r²SCAN predicts that the CdMgSe2(100) surface in P-4m2, no. 115 has a specific surface energy of 0.46 J/m2.

r²SCAN+rVV10 predicts that PtScSi in Pnma, no. 62 has a heat of formation of -1.27 eV atom⁻¹.

HSE06 predicts that Sr2H3I in P-3m1, no. 164 has a calculated smallest direct band-gap energy Eg,dir of 3.61 eV and a calculated energy gap including spin-orbit interaction of 3.02 eV.

r²SCAN gives BiTi63 in Fmm2, no. 42 a heat of formation of 0.01 eV atom⁻¹.